B2 adsorbed on the Ni/Si termination of NiSi(111) was studied in rev-vdW-DF2 (remark: this method missed its lab check), where its formation energy w.r.t. BH₃(g) + H₂(g) equals -1.26 eV. CH₃C(CH₂)(CH₃)N(a) → CH₃C(CH₂)CH₃(a) + N(a) on the Si-terminated (101̄2) face of TaSi₂ was studied in r2SCAN+rVV10//rev-vdW-DF2 (remark: not checked against measurements; the surface itself rearranges), where its reaction energy relative to isolated adsorbed species, without coadsorbate interactions equals 0.29 eV. Pca21-phase Hf₀.₅Zr₀.₅O₂ doped with 6.25% La and 6.25% Y (cation-site basis) and containing 3.12% compensating O vacancies (O-site basis) (no applied stress, one quasirandom Hf₁₄Zr₁₄La₂Y₂O₆₂ supercell, single-domain homogeneous reversal, Pbcm-mediated, O crossing from one side of the cation planes to the other) was studied in r2SCAN meta-GGA (remark: not checked against measurements), where its energy barrier to polarisation reversal, ΔEb equals 165.7 meV per formula unit, its relative energy of the reversed state (initial state = 0, dopants not redistributed) equals 36.2 meV per formula unit and its switched charge density along c divided by two (Ps) equals 70.6 μC cm⁻². N at the Σ9 (221)[1-10] symmetric tilt grain boundary in bcc Mo (interstitial, 3.36 solute atoms per nm²) was studied in r2SCAN + Landauer transport (remark: this method missed its lab check on pure metals' clean boundaries; may not be converged), where its segregation-induced change in GB specific resistance equals 0.236 fΩ m², its area-specific resistance equals 1.13 fΩ m², its 1 − T̄ (T̄ = mean electron transmission probability) equals 57.5 % and its Landauer conductance divided by cross-sectional area equals 0.5090 ×10¹⁵ S/m². H₂ on clean Co(0001) (associative (non-dissociative) adsorption at 1.19 nm⁻²) was studied in r2SCAN+rVV10 (remark: this method missed its lab check; partly dissociated, with a bond stretched by over 18%; at best metastable, as a reacted form is lower in r2SCAN+rVV10), where its ΔE_ads (negative means binding) equals -0.33 eV. Within ωB97M(2)//PBE0-D3(BJ), the gas-phase reaction PCl2(OtBu) → PCl2 + OtBu (remark: not checked against measurements) is found to have a bond dissociation enthalpy, ΔH_298 of 365.3 kJ mol⁻¹. Within rev-vdW-DF2 on r2SCAN+rVV10 geometries, one Sb atom on free-standing monolayer 1T-PtS2 with two S vacancies, one in each face and as close as they can be (remark: the same calculation in r2SCAN+rVV10 missed its lab check; may not be converged; the empty opening is metastable) is found to have a depth of the deepest binding site below the free-atom energy (positive if bound) of 3.78 eV, a transition-state energy for penetration relative to the free atom of -2.05 eV, an energy of the lowest-energy site referenced to the adatom on the pristine sheet of -2.65 eV and a saddle-point energy for permeation through the sheet, relative to an adatom on the pristine sheet of -0.92 eV. Ti substituting for Si at the asymmetric 82° grain boundary (-1 3 -2)/(-1 0 1) in C54 TiSi2 (lowest arrangement found, 9.93 antisite atoms per nm², with a the shortest axis and c the longest) was studied in r2SCAN + Landauer transport (remark: this method missed its lab check on pure metals' clean boundaries; includes any change in the boundary's own structure; a lower structure may exist; may depend on the cell's size), where its segregation-induced change in GB specific resistance equals 1.35 fΩ m².